First-principles data

crystal & symmetry & method & g(E_F) [per eV per atom] \\
\hline
tetragonal Sr2Ni3RhAs4 & P-4m2 & r²SCAN & 0.57 \\
Ca3Pd8In & R3m & r²SCAN & 0.42 \\
rhombohedral TaMnZn & R-3m & r²SCAN & 0.60 \\
CdBi2 & I4122 & r2SCAN+rVV10 & 0.075 \\
orthorhombic Sc8IrAl2 & Immm & r²SCAN & 0.78 \\
Sr2CuAu2 & Immm & r²SCAN & 0.46 \\
tetragonal ThPt3Si & I4mm & r²SCAN & 0.36 \\
rhombohedral Hf2Mn3Al & R-3m & r²SCAN & 0.78 \\
Sr2BiIrO6 & P21/c & r²SCAN & 0.26 \\
trigonal Sr3Mn2IrO9 & P-3m1 & r2SCAN+U & 0.28 \\
tetragonal Ti5SbP2 & I4/mcm & r²SCAN & 0.46 \\
monoclinic NaSrFe2Cl8 & C2/m & r2SCAN+U+rVV10 & 0.84 \\
orthorhombic V12FePt3 & Pmmm & r²SCAN & 0.85 \\
i-MAX Sc2W4Al3C3 & - & r²SCAN & 0.52 \\
CrCoP2 & P21/m & r²SCAN & 0.54 \\
tetragonal Mg3TiAu12 & P4/mmm & r²SCAN & 0.45 \\
Tl2Mn2SnS6 & C2/m & r²SCAN & 0.35 \\
hexagonal La6PdSb2 & P-62m & r2SCAN+rVV10 & 0.76 \\
SrZnBi2 & I4/mmm & r2SCAN+rVV10 & 0.16 \\
tetragonal Fe2Al & I4/mmm & r²SCAN & 0.41 \\
BaLaTe2 & P63/mmc & r2SCAN+rVV10 & 0.54 \\
orthorhombic MnNi6Zn5 & Cmmm & r²SCAN & 0.28 \\
Y2NiTe & R3m & r2SCAN+rVV10 & 0.32 \\
trigonal Mo2TeSe2S & P3m1 & r2SCAN+rVV10 & 0.061 \\
orthorhombic Mn2Fe3Ga3 & Pmmm & r²SCAN & 0.51 \\
Sc3CO2 & Immm & r²SCAN & 0.22 \\
Ag3As & Pm-3m & r²SCAN & 0.30 \\
orthorhombic Sr12MgAg5 & Immm & r²SCAN & 0.74 \\
orthorhombic Bi2MnRuO8 & Cmmm & r2SCAN+U & 0.16 \\
rhombohedral Mg8Ag6Zn & R-3 & r²SCAN & 0.43 \\
tetragonal TiNi6Cu & P4/mmm & r²SCAN & 0.79 \\
orthorhombic MgPtGe & Pnma & r²SCAN & 0.29 \\